Computed values

| crystal | space group | system | functional | remark | result |
|---|---|---|---|---|---|
| the gas-phase abstraction Zr(N(CH3)2)4 + CH3 → Zr(CH3NCH2)(N(CH3)2)3 + CH4 | - | - | r²SCAN-D4//ωB97X-D3(BJ) | the same calculation in ωB97M-V missed its lab check on activation energies | 298 K activation enthalpy for the doublet channel measured from the separated-reactant asymptote 13.8 kJ/mol |
| CH3N(CH2)CH3* → CH3N(CH)CH3* + H* step on a θ-CuAl2(101) slab with mixed Al/Cu termination | - | - | optB88-vdW//rev-vdW-DF2 | not checked against measurements | energy change of the surface reaction, each species adsorbed on its own 0.55 eV |
| aqueous cleavage of the Ge-O bond of Ge(OH)3-OSiH3 (a cluster model of SiGe's oxide) by oxalic acid | - | microsolvated by 3 extra waters, 1 mol/L etchant, associative route | ωB97M-V/SMD//B3LYP-D4 | this method missed its lab check | G_rel of the reactant complex (RC) at 25 °C, with the infinitely separated reactants set to zero 28.5 kJ/mol; Gibbs free energy of the first transition state (Ge-O bond formation) relative to the separated reactants at 25 °C 45.6 kJ/mol; Gibbs free energy of the first intermediate (adduct) relative to the separated reactants at 25 °C 41.2 kJ/mol; free energy of the hydrogen-transfer transition state TS2 with respect to the isolated reactants at 25 °C 41.7 kJ/mol; free energy of intermediate 2 (an adduct) with respect to the isolated reactants at 25 °C 15.1 kJ/mol; G_rel of TS3 (forming Ge···O bond, 3 H transfers, zero at separated reactants, 25 °C) 50.3 kJ/mol |
| clean InP(110) | - | etch step (*P)2(*PBr)InBr → the surface without it + InBr(g) (InBr leaving; once the site has reacted with 1 Br2), surface unit cell of 1.47 nm² | RPBE//r²SCAN+rVV10 | not checked against measurements; a lower path may exist; a spin crossing wasn't calculated | barrier height 2.07 eV; largest cumulative energy rise from any state to a later one on the reaction and desorption pathway 2.07 eV |
| (V_N + 2H) defect near the interface of Al2O3 with the GaN(0001) substrate | - | in the GaN, 6.2 Å away from interface 2 with Al2O3, nitrogen face (000-1) | r²SCAN | one site in one model; not checked against measurements | defect passivation energy with a reservoir of H2 molecules and a mid-gap Fermi level in GaN (negative for an exothermic reaction) 0.23 eV |
| the reaction Rh(MeCp)(chd)* → Rh(chd)* + (MeCp)* on Rh(111) precovered with 7.6 O per nm² | - | 1.57 nm² cell, chd: 1,3-cyclohexadiene | rev-vdW-DF2 | this method missed its lab check on clean surfaces' barriers; the layer has a lower arrangement that the search missed; the search may have missed a lower arrangement of the layer; the clean surface's value is doubtful; it binds differently on the clean surface | change in transition-state energy from the clean surface, with both energies relative to the gas 0.96 eV |
| reaction Ir(cod)(Cp)* + O* → Ir(cyclo[CCHCHCHCH])(cod)* + OH* on Ir(100) | - | cod: 1,5-cyclooctadiene | harmonic transition-state theory on optB88-vdW//rev-vdW-DF2 | the same calculation in rev-vdW-DF2 missed its lab check on barriers; a lower minimum lies just before the saddle | log10 k_fwd (s⁻¹ per site, unit coverages) at 200 °C 8.7; log10 k_fwd (s⁻¹ per site, unit coverages) at 300 °C 9.4; log10 k_fwd (s⁻¹ per site, unit coverages) at 400 °C 9.8 |
| dissociation of adsorbed SiI3N(C(CH3)(NCH(CH3)2))(CH(CH3)2) into adsorbed iPr-amd and adsorbed SiI3 on Co/Si-terminated CoSi2(110) | - | iPr-amd: N,N'-diisopropylacetamidinate | harmonic transition-state theory on rev-vdW-DF2 | this method missed its lab check on barriers | log₁₀(k_−1/s⁻¹), reverse step, per site with θ = 1 for each reacting adsorbate, T = 300 °C -15.7; log10 of the reactive uptake coefficient per gas-surface collision at T = 300 °C -9.5 |
| intermediate in the gas-phase formation of YCl2I and AlClI2 from YCl3 and AlI3 via ligand exchange | - | 2S+1 = 1, both reactant-side and product-side bonds present | r²SCAN-D4//ωB97X-D3(BJ) | not checked against measurements | ΔH_298 with respect to the isolated reactants -150.0 kJ/mol |
| aluminium phosphide (AlP) | F-43m | under [111] uniaxial tensile stress | r²SCAN | - | minimum acoustic wave modulus ρv_min² (15% strain in tension) 24.0 GPa |
| NH3* dissociating to NH2* + H* on Ru(10-15) at 2.4 Me-amd/nm² | - | 1.69 nm² cell, Me-amd: N,N'-dimethylacetamidinate | RPBE//rev-vdW-DF2 | - | barrier height from the adsorbed reactant to the transition state 1.31 eV; E_a,rev (from separately adsorbed products) 1.44 eV |
| monoclinic HfO2 | P21/c | N on O's site next to Ta on Hf's site, charge +1, spin 1/2, on the O site with 3 Hf at a mean 2.08 Å, about C1 symmetry, nucleus: Hf with 6 O at 2.05 to 2.24 Å and 1 N at 2.16 Å, 2.16 Å from the atom with the most spin | r²SCAN on HSE06 geometries | this charge is never the stable one | net unpaired spin inside the atomic Voronoi polyhedron 0.000 electrons |
| alpha-aluminium oxide | - | Os incorporated on the Al sublattice, charge +2, spin 3/2, about C3 symmetry, nucleus: O with 3 Al at 1.92 to 2.11 Å and 1 Os at 1.96 Å, 1.96 Å from the atom with the most spin, mean of 3 alike | PBEsol on HSE06 geometries | the sign means little, as η is near 1 | ¹⁷O nuclear quadrupole coupling e²Qq/h -3.02 MHz |
| initially bare W(110), then modified (added O: 3.5 per nm²) | - | recoil ejection of W from the surface, kick along the outward normal to the W atom, which has 10 W-W and 1 W-O bonds to the surface and lies 1.15 Å below the highest atom, 0.85 nm² cell at 0 K | r²SCAN | - | mean length of its W-W bonds to the surface before the kick 2.91 angstrom; r(W–O) of the bond to the substrate prior to the kick 2.06 angstrom; q(W) of the kicked atom (Bader partitioning, before recoil) 0.29 e; mean partial charge from Bader analysis on the oxygen attached to it before momentum transfer -1.08 e; mean partial charge from Bader analysis on the tungsten attached to it before momentum transfer 0.13 e |
| nonpolar o-phase (Pbcn) Hf0.5Zr0.5O2 (111) film with 5 layers of metal ions and vacuum on both sides | - | indices based on a 4.9 × 5.7 × 5.2 Å unit cell, alternating Hf/Zr layers, 2 NH substituted for O per 48 Å² on each side | PBEsol on r²SCAN+rVV10 geometries | not checked against measurements | energy of the parent bulk crystal relative to the bulk monoclinic (P21/c) phase 146.2 meV per cation |
| Ge dangling bond bonded to two Si atoms and one Ge atom near the interface between SiO2 and fully relaxed Si0.5Ge0.5(001) | - | 1.4 Å into the Si0.5Ge0.5 from interface 1, total charge +1, reaction: Ge-H + H in a bond of the channel → bare Ge + H2 | HISS | one path at one site in one model; the same calculation in HSE06 missed its lab check | energy of the initial configuration referenced to the lone neutral dangling bond, a free H2 molecule and a hole at the Si0.5Ge0.5 VBM 0.01 eV; activated-complex energy relative to an isolated uncharged dangling bond, H2 in vacuum and a hole at the Si0.5Ge0.5 valence-band top 0.94 eV; ΔE of the final state (reference: dangling bond alone at q = 0, free H2, one hole at the Si0.5Ge0.5 VBM) 0.00 eV |